[DFT (r2SCAN)] W2Nb (space group Cmmm, #65), using the W2Mo cell parameters: mean distance to the nearest neighbour = 2.724 Å, mean distance from the Nb site to its 8 nearest neighbours = 2.745 Å
[DFT (r2SCAN)] In2Ga2N3As (space group Pmm2), on the lattice of In2Al2N3As: mean distance to the nearest neighbour = 2.073 Å, mean distance from the Ga site to its first shell of neighbours = 1.993 Å
[DFT (r2SCAN)] In3Ga2P2Sb3 (space group R3m, #160), +1% [0001] uniaxial strain, lateral dimensions fixed: mean distance to the nearest neighbour = 2.626 Å, shortest distance from Sb to its first shell of neighbours = 2.655 Å, longest distance from Sb to its first shell of neighbours = 2.841 Å
[DFT (r2SCAN)] RbNaZnS2 (space group C2/c, #15), sheared by +5.4% between the [010] and [100] axes: mean distance to the nearest neighbour = 2.611 Å, shortest distance from Na to its first shell of neighbours = 2.686 Å, longest distance from Na to its first shell of neighbours = 2.766 Å